DFT results

| crystal | symmetry | case | functional | remark | result |
|---|---|---|---|---|---|
| VMnP | P4/nmm | (100) surface, 6.9 Å film | GGA-PBE | doubtful | mean distance to the nearest neighbour 2.348 Å; distance between the film's outermost nuclei 5.588 Å; shortest distance between two atoms 2.305 Å |
| BAs | P63/mmc | sheet, 5 layers | rev-vdW-DF2 | - | mean distance to the nearest neighbour 1.956 Å; height between the outermost atoms 14.64 Å; mean spacing of the layers 3.657 Å |
| low cristobalite (silica) | - | (001) slab, 10.6 Å slab | GGA-PBE | - | mean distance to the nearest neighbour 1.611 Å; distance between the film's outermost nuclei 9.887 Å; shortest distance between two atoms 1.533 Å |
| hexagonal NbMoCN | P6$_3$mc | (11-20) slab, 5.9 Å slab | GGA-PBE | - | mean distance to the nearest neighbour 2.070 Å; distance between the film's outermost nuclei 4.141 Å; shortest distance between two atoms 1.993 Å |
| Nb2AsP | Pmm2 | (100) surface, 5.1 Å film | GGA-PBEsol | - | mean distance to the nearest neighbour 2.489 Å; distance between the film's outermost nuclei 3.340 Å; shortest distance between two atoms 2.358 Å |
| rhombohedral TiCrC$_2$ | R-3m | (11-20) slab, 8.8 Å slab | GGA-PBEsol | doubtful | mean distance to the nearest neighbour 1.983 Å; distance between the film's outermost nuclei 7.486 Å; shortest distance between two atoms 1.858 Å |
| corundum-type indium(III) oxide | - | (0001) slab, 9.8 Å slab | GGA-PBE | - | mean distance to the nearest neighbour 2.099 Å; distance between the film's outermost nuclei 7.562 Å; shortest distance between two atoms 2.006 Å |
| RuIr | R-3m | (11-20) surface, 5.4 Å film | GGA-PBEsol | - | mean distance to the nearest neighbour 2.537 Å; distance between the film's outermost nuclei 3.674 Å; shortest distance between two atoms 2.530 Å |
| ordered BiSbSe0.5S0.5Te2 | #8 | 2D form, 3-layer-thick film | PBE+D3(BJ) | - | mean distance to the nearest neighbour 2.937 Å; height between the outermost atoms 26.98 Å; mean spacing of the layers 9.808 Å |
| wurtzite ZnS | P63mc | (10-10) surface, 6.5 Å film | LDA | - | mean distance to the nearest neighbour 2.214 Å; distance between the film's outermost nuclei 4.659 Å; shortest distance between two atoms 2.178 Å |
| rhombohedral ordered InP$_{0.5}$Sb$_{0.5}$ | R3m | (11-20) slab, 6.6 Å slab | GGA-PBEsol | - | mean distance to the nearest neighbour 2.609 Å; distance between the film's outermost nuclei 5.206 Å; shortest distance between two atoms 2.515 Å |
| rhombohedral EuMnO$_2$ | R-3m | (11-20) slab, 3.4 Å slab | GGA-PBE | not the ground state | mean distance to the nearest neighbour 2.053 Å; distance between the film's outermost nuclei 2.010 Å; shortest distance between two atoms 1.983 Å |
| trigonal ordered Ga$_{0.5}$Al$_{0.5}$P | P3m1 | (11-20) slab, 7.6 Å slab | LDA | - | mean distance to the nearest neighbour 2.305 Å; distance between the film's outermost nuclei 6.133 Å; shortest distance between two atoms 2.277 Å |
| trigonal ordered Ga$_{0.5}$Al$_{0.5}$N | P3m1 | (11-20) slab, 6.3 Å slab | GGA-PBEsol | - | mean distance to the nearest neighbour 1.844 Å; distance between the film's outermost nuclei 4.827 Å; shortest distance between two atoms 1.797 Å |
| rhombohedral ordered Cd$_{0.5}$Zn$_{0.5}$Se | R3m | (11-20) slab, 4.1 Å slab | GGA-PBEsol | - | mean distance to the nearest neighbour 2.421 Å; distance between the film's outermost nuclei 2.703 Å; shortest distance between two atoms 2.365 Å |
| monoclinic Co$_4$HfZrSi$_4$ | C2/m | (010) slab, 7.5 Å slab | GGA-PBE | - | mean distance to the nearest neighbour 2.338 Å; distance between the film's outermost nuclei 5.932 Å; shortest distance between two atoms 2.204 Å |
| trigonal ordered CdSe$_{0.5}$Te$_{0.5}$ | P3m1 | (11-20) slab, 4.5 Å slab | GGA-PBE | - | mean distance to the nearest neighbour 2.645 Å; distance between the film's outermost nuclei 2.986 Å; shortest distance between two atoms 2.597 Å |
| rhombohedral ordered AlTe$_{0.5}$Se$_{0.5}$ | R3m | two-dimensional crystal, thickness of 2 layers | PBE+D3(BJ) | - | mean distance to the nearest neighbour 2.550 Å; height between the outermost atoms 13.36 Å; mean spacing of the layers 8.340 Å |
| 4H-tin disulfide | - | two-dimensional crystal, thickness of 2 layers | PBE+D3(BJ) | - | mean distance to the nearest neighbour 2.583 Å; height between the outermost atoms 8.828 Å; mean spacing of the layers 5.862 Å |
| RuCoSi2Sb2 | R3m | (11-20) surface, 4.2 Å film | GGA-PBEsol | - | mean distance to the nearest neighbour 2.334 Å; distance between the film's outermost nuclei 3.384 Å; shortest distance between two atoms 2.133 Å |
| hexagonal ReFe$_3$ | P6$_3$/mmc | (10-11) slab, 8.8 Å slab | GGA-PBEsol | doubtful | mean distance to the nearest neighbour 2.378 Å; distance between the film's outermost nuclei 8.023 Å; shortest distance between two atoms 2.292 Å |
| monoclinic HfNbS$_4$ | P2/m | two-dimensional crystal, thickness of 2 layers | PBE+D3(BJ) | - | mean distance to the nearest neighbour 2.487 Å; height between the outermost atoms 8.790 Å; mean spacing of the layers 5.754 Å |
| hexagonal iron monoantimonide | P6$_3$/mmc | (11-20) slab, 6.0 Å slab | GGA-PBE | - | mean distance to the nearest neighbour 2.555 Å; distance between the film's outermost nuclei 4.058 Å; shortest distance between two atoms 2.504 Å |
| TaNbO5 | P21/m | (010) surface, 7.7 Å film | GGA-PBE | - | mean distance to the nearest neighbour 1.862 Å; distance between the film's outermost nuclei 6.314 Å; shortest distance between two atoms 1.813 Å |
| β-tin | - | (110) slab, 8.2 Å slab | GGA-PBEsol | - | mean distance to the nearest neighbour 2.981 Å; distance between the film's outermost nuclei 6.224 Å; shortest distance between two atoms 2.981 Å |
| tetragonal RuCu$_2$ | I4/mmm | (001) slab, 11.6 Å slab | GGA-PBE | - | mean distance to the nearest neighbour 2.563 Å; distance between the film's outermost nuclei 9.643 Å; shortest distance between two atoms 2.563 Å |
| rock-salt lead telluride | Fm-3m | (001) slab, 16.1 Å slab | GGA-PBEsol | - | mean distance to the nearest neighbour 3.105 Å; distance between the film's outermost nuclei 12.83 Å; shortest distance between two atoms 3.044 Å |
| sudburyite (PdSb) | P63/mmc | (11-20) surface, 4.1 Å film | LDA | - | mean distance to the nearest neighbour 2.584 Å; distance between the film's outermost nuclei 2.584 Å; shortest distance between two atoms 2.584 Å |
| tetragonal ordered Hf$_{0.5}$Zr$_{0.5}$C | P4/mmm | (110) slab, 4.7 Å slab | r²SCAN | - | mean distance to the nearest neighbour 2.204 Å; distance between the film's outermost nuclei 2.245 Å; shortest distance between two atoms 2.176 Å |
| Mn$_2$PdNi | - | film, in (110) orientation,, approximately 8 Å thick, indexed in the ordered unit cell, with Cr on the outermost Mn sites | GGA-PBEsol | - | mean distance to the nearest neighbour 2.476 Å; height between the outermost atoms 6.209 Å; distance from a replaced site to the nearest atom of the rest of the film 2.499 Å |
| half-Heusler LiInSn | F-43m | (110) surface, 7.1 Å film | GGA-PBEsol | - | mean distance to the nearest neighbour 2.881 Å; distance between the film's outermost nuclei 5.364 Å; shortest distance between two atoms 2.847 Å |
| monoclinic TiMoTe$_4$ | C2/m | two-dimensional crystal, thickness of 2 layers | rev-vdW-DF2 | - | mean distance to the nearest neighbour 2.746 Å; height between the outermost atoms 10.55 Å; mean spacing of the layers 6.922 Å |